Computed values

- (110) surface of silicon with every outermost atom terminated by a single hydrogen atom, etch step (*Si)(*SiH)2Si(OH) + HF(g) → (*Si)(*SiH)SiF(OH) + *SiH2 (HF breaking the Si-Si chain bond), simulation box with 1.25 nm² in-plane area: HSE06-D3(BJ)//r2SCAN+rVV10 with a CCSD(T) cluster correction (remark: r2SCAN+rVV10 missed its lab check on barriers) reaction barrier measured from the adsorbed initial state 2.20 eV, transition-state energy minus the sum of the isolated reactant energies 1.81 eV, Ea,rev 2.01 eV
- SiO2(101) surface (α-cristobalite) bearing 4.9 OH/nm² as single silanols, reaction OH* + EtSH → SEt* + H2O (surface group's replacement), slab model with a 1.63 nm² lateral cell: RPBE//r2SCAN+rVV10 (remark: not checked against measurements) activation energy with respect to the adsorbed reactant 1.66 eV, ΔE‡ measured from the infinitely separated reactants 1.62 eV, activation energy of the reverse reaction starting from the adsorbed products 1.20 eV